Computed values

Calculations on N_O (3-fold site) in Al2As2O7Rb2 in Imm2 (14.3% N substitution) with DFT (PBEsol) yield a net spin moment of the cell of 1 μB and a largest spin moment on one atom of 0.559 μB.
Calculations on AlCu in P4/mmm with DFT (PBEsol) (remark: doubtful: the cell and its end members may not have kept one structure) yield an energy of mixing from Al and Cu in the Fm-3m structure of -163.2 meV/atom.
With HSEsol, we obtain for rock-salt SrTe(110) (film 9.4 angstroms in thickness) an ionization potential of 4.78 eV.
Calculations on the (100) surface of CrPAs in C2/m (10.9 Å film) with r2SCAN meta-GGA (remark: doubtful: it includes the strain energy of another functional's geometry) yield a surface energy of 1.30 J/m².
With DFT (PBEsol), we obtain for Cd substituting for In in Zr2InC MAX phase in P63/mmc (1 in 8) a lattice constant a of 3.328 Å, a lattice constant c of 14.95 Å, a mean distance from the doped site to its 12 nearest neighbours of 3.241 Å and a change in volume per atom of -0.001 %.
With PET-OMat-S+D3(BJ) (machine-learned potential), we obtain for ClIRb2(110) in P4/mmm (film 14.6 angstroms in thickness) a surface energy of 0.22 J/m².
With DFT (PBE), we obtain for a neutral O vacancy (3-fold site) in SnSiO4 in Cmmm (24-atom cell) (remark: doubtful: the result may have an error that comes from the set-up or the analysis) a mean outward shift of the defect site's first shell of neighbours of 0.136 Å.
Calculations on the (11-20) surface of MgCdZnO3 in P3m1 (6.7 Å film) with DFT (PBE) yield a surface energy of 0.81 J/m².